1. tetragonal HfNi₄Zn₂Ge (P4/mmm): r²SCAN elastic stiffness coefficient c33 193.9 GPa, elastic stiffness coefficient c44 85.51 GPa, polycrystalline Poisson's ratio ν (Hill average) 0.355, longitudinal acoustic velocity (polycrystalline average) 4.913 km s⁻¹, transverse sound velocity v_t of the polycrystalline aggregate 2.331 km s⁻¹, Debye temperature from elastic wave velocities 334.0 K
2. TaW2N3 (R32): r²SCAN elastic stiffness coefficient c33 754.6 GPa, elastic stiffness coefficient c44 161.8 GPa, polycrystalline Poisson's ratio ν (Hill average) 0.279, longitudinal acoustic velocity (polycrystalline average) 6.429 km s⁻¹, transverse sound velocity v_t of the polycrystalline aggregate 3.557 km s⁻¹, Debye temperature from elastic wave velocities 541.1 K
3. hexagonal Ni₂Te (P6₃/mmc): r²SCAN elastic stiffness coefficient c33 153.4 GPa, elastic stiffness coefficient c44 50.08 GPa, polycrystalline Poisson's ratio ν (Hill average) 0.390, longitudinal acoustic velocity (polycrystalline average) 4.317 km s⁻¹, transverse sound velocity v_t of the polycrystalline aggregate 1.834 km s⁻¹, Debye temperature from elastic wave velocities 247.5 K
4. rhombohedral PtNi₂Ge₄ (R3̄m): HSE elastic stiffness coefficient c33 285.5 GPa, elastic stiffness coefficient c44 59.11 GPa, polycrystalline Poisson's ratio ν (Hill average) 0.338, longitudinal acoustic velocity (polycrystalline average) 4.741 km s⁻¹, transverse sound velocity v_t of the polycrystalline aggregate 2.344 km s⁻¹, Debye temperature from elastic wave velocities 316.6 K
5. tetragonal Sc₅Ag₄Al (P4/mmm): DFT-LDA elastic stiffness coefficient c33 123.4 GPa, elastic stiffness coefficient c44 57.75 GPa, polycrystalline Poisson's ratio ν (Hill average) 0.331, longitudinal acoustic velocity (polycrystalline average) 4.928 km s⁻¹, transverse sound velocity v_t of the polycrystalline aggregate 2.478 km s⁻¹, Debye temperature from elastic wave velocities 312.4 K
6. rhombohedral Ti₂NiAl₃ (R3̄m): r²SCAN elastic stiffness coefficient c33 288.4 GPa, elastic stiffness coefficient c44 100.8 GPa, polycrystalline Poisson's ratio ν (Hill average) 0.200, longitudinal acoustic velocity (polycrystalline average) 7.931 km s⁻¹, transverse sound velocity v_t of the polycrystalline aggregate 4.855 km s⁻¹, Debye temperature from elastic wave velocities 651.4 K
7. hexagonal Ti₂Te (P6₃/mmc): AM05 elastic stiffness coefficient c33 222.4 GPa, elastic stiffness coefficient c44 77.68 GPa, polycrystalline Poisson's ratio ν (Hill average) 0.256, longitudinal acoustic velocity (polycrystalline average) 5.397 km s⁻¹, transverse sound velocity v_t of the polycrystalline aggregate 3.092 km s⁻¹, Debye temperature from elastic wave velocities 378.9 K
8. tetragonal Ca₅Pb₄Al (P4/mmm): GGA-PBEsol elastic stiffness coefficient c33 50.58 GPa, elastic stiffness coefficient c44 22.95 GPa, polycrystalline Poisson's ratio ν (Hill average) 0.310, longitudinal acoustic velocity (polycrystalline average) 3.127 km s⁻¹, transverse sound velocity v_t of the polycrystalline aggregate 1.641 km s⁻¹, Debye temperature from elastic wave velocities 179.9 K